Computed values

Task: estimate the GGA-PBE result for Cs3BO3 (cesium orthoborate) (P63/m, hexagonal).
Answer: D_calc 3.84 g/cc, energy relative to competing phases 5 meV/atom and E_coh per atom 4.38 eV/atom

Q: What does r2SCAN+rVV10 give for As2SO6 (P21212)?
A: The D_calc is 3.68 g/cc, the energy relative to competing phases is -28 meV/atom and the E_coh per atom is 4.25 eV/atom.

Task: estimate the r²SCAN result for Sc3Ni2In4 (P-6, hexagonal).
Answer: D_calc 6.84 g/cc, energy relative to competing phases -35 meV/atom, E_coh per atom 3.98 eV/atom and electronic density of states at the Fermi level N(E_F) 0.26 per eV per atom

Task: estimate the r2SCAN+rVV10 result for B-type ytterbium oxide.
Answer: D_calc 10.20 g/cc, energy relative to competing phases 32 meV/atom and E_coh per atom 6.12 eV/atom
As measured, Yb2O3 (Ia-3) has a density of 9170 kg/m³.

Task: estimate the r2SCAN+U result for CaMoO3 (P21/c).
Answer: D_calc 5.09 g/cc and energy relative to competing phases -19 meV/atom
In experiments on CaMoO3 (perovskite type, Pnma), the density is 5.171 g/cm³ (X-ray cell volume).

Q: What does r2SCAN+U give for NiFeO3 (P-1, triclinic)?
A: The D_calc is 5.57 g/cc and the energy relative to competing phases is 96 meV/atom.

Q: What does r²SCAN give for Ba2SiP4 (I-42d, tetragonal)?
A: The D_calc is 3.88 g/cc, the energy relative to competing phases is -26 meV/atom and the E_coh per atom is 4.14 eV/atom.

Q: What does GGA-PBE give for Rb2AgVSe4 (Fddd, orthorhombic)?
A: The D_calc is 4.09 g/cc, the energy relative to competing phases is -74 meV/atom and the E_coh per atom is 3.37 eV/atom.

Q: What does r2SCAN+rVV10 give for RbLaHf2O6 (R3) (no spin)?
A: The D_calc is 8.10 g/cc and the E_coh per atom is 7.10 eV/atom.

Q: What does r2SCAN+U give for Lu3Ni2TaO9 (P21/c, monoclinic)?
A: The D_calc is 9.53 g/cc and the energy relative to competing phases is 46 meV/atom.

Q: What does r2SCAN+rVV10 give for (C2H10N2)(Br2)Br2 (C2/m, monoclinic)?
A: The D_calc is 2.67 g/cc, the energy relative to competing phases is 88 meV/atom and the E_coh per atom is 3.39 eV/atom.

Task: estimate the r2SCAN+rVV10 result for RbKSe (F-43m, cubic).
Answer: D_calc 2.83 g/cc and E_coh per atom 2.75 eV/atom

Task: estimate the r²SCAN result for KLaMn4As4 (P4/mmm, tetragonal).
Answer: D_calc 5.25 g/cc, energy relative to competing phases 8 meV/atom, E_coh per atom 3.73 eV/atom and electronic density of states at the Fermi level N(E_F) 0.14 per eV per atom

Task: estimate the r²SCAN result for Ra2YNbO6 (Fm-3m, cubic).
Answer: D_calc 7.78 g/cc, energy relative to competing phases -77 meV/atom and E_coh per atom 6.38 eV/atom

Task: estimate the r²SCAN result for BaYCuSe3 (Cmcm, orthorhombic).
Answer: D_calc 5.62 g/cc, energy relative to competing phases -60 meV/atom and E_coh per atom 4.79 eV/atom

Q: What does r²SCAN give for BaFeAs2 (P21/m, monoclinic)?
A: The D_calc is 5.79 g/cc, the energy relative to competing phases is 34 meV/atom, the E_coh per atom is 3.87 eV/atom and the electronic density of states at the Fermi level N(E_F) is 0.01 per eV per atom.

Q: What does optB86b-vdW give for RbSrBr3 (Cmcm, orthorhombic)?
A: The D_calc is 3.79 g/cc and the energy relative to competing phases is 17 meV/atom.

Task: estimate the GGA-PBE result for Ti2ReFe (Fm-3m, cubic).
Answer: D_calc 9.89 g/cc, energy relative to competing phases 30 meV/atom, E_coh per atom 6.20 eV/atom and electronic density of states at the Fermi level N(E_F) 0.58 per eV per atom

Q: What does GGA-PBE give for Li14Si3B3 (Pm, monoclinic)?
A: The D_calc is 1.23 g/cc, the energy relative to competing phases is 66 meV/atom, the E_coh per atom is 2.90 eV/atom and the electronic density of states at the Fermi level N(E_F) is 0.21 per eV per atom.

Q: What does r2SCAN+U give for La2CoRuO6 (P21/c)?
A: The D_calc is 7.08 g/cc and the energy relative to competing phases is -27 meV/atom.

Q: What does GGA-PBE give for Ti2ON (I41/amd, tetragonal)?
A: The D_calc is 5.34 g/cc, the energy relative to competing phases is 66 meV/atom, the E_coh per atom is 6.79 eV/atom and the electronic density of states at the Fermi level N(E_F) is 0.67 per eV per atom.

Q: What does r²SCAN give for Mn3Ge (Pm-3n, cubic)?
A: The D_calc is 7.04 g/cc, the energy relative to competing phases is 75 meV/atom, the E_coh per atom is 3.47 eV/atom and the electronic density of states at the Fermi level N(E_F) is 0.57 per eV per atom.

Q: What does r²SCAN give for BaPa2O6 (Immm, orthorhombic)?
A: The D_calc is 8.95 g/cc, the energy relative to competing phases is 82 meV/atom and the E_coh per atom is 7.25 eV/atom.

Task: estimate the r2SCAN+U result for Mn9O8F2 (Amm2).
Answer: D_calc 4.39 g/cc and energy relative to competing phases 36 meV/atom

Task: estimate the r2SCAN+U result for Na3FeO4 (sodium ferrate(V)) (Pmn21, orthorhombic).
Answer: D_calc 3.14 g/cc

Q: What does r2SCAN+U give for Fe2O3 (ferric oxide) (C2/m, monoclinic)?
A: The D_calc is 4.78 g/cc.
Measurements on Fe2O3 (hematite, R-3c) find a density of 5200 kg/m³ (293 K).

Task: estimate the GGA-PBE result for GdPt8 (R-3m, rhombohedral).
Answer: D_calc 17.11 g/cc, energy relative to competing phases 113 meV/atom, E_coh per atom 5.68 eV/atom and electronic density of states at the Fermi level N(E_F) 0.93 per eV per atom

Q: What does r2SCAN+U give for MnTi2GeO6 (R3)?
A: The D_calc is 4.53 g/cc and the energy relative to competing phases is 142 meV/atom.

Task: estimate the r²SCAN result for Ru8B7P (C2).
Answer: D_calc 9.04 g/cc, E_coh per atom 6.42 eV/atom and electronic density of states at the Fermi level N(E_F) 0.299 per eV per atom

Task: estimate the r2SCAN+rVV10 result for Y2Ni2I (P63/mmc, hexagonal).
Answer: D_calc 6.16 g/cc, energy relative to competing phases 2 meV/atom, E_coh per atom 4.71 eV/atom and electronic density of states at the Fermi level N(E_F) 0.84 per eV per atom

Task: estimate the GGA-PBE result for GdCoSi2 (Cmcm, orthorhombic).
Answer: D_calc 6.83 g/cc, energy relative to competing phases -7 meV/atom, E_coh per atom 5.23 eV/atom and electronic density of states at the Fermi level N(E_F) 0.53 per eV per atom

Task: estimate the r²SCAN result for NaCo3CrS5 (R3m, rhombohedral).
Answer: D_calc 3.81 g/cc, energy relative to competing phases 29 meV/atom and E_coh per atom 4.14 eV/atom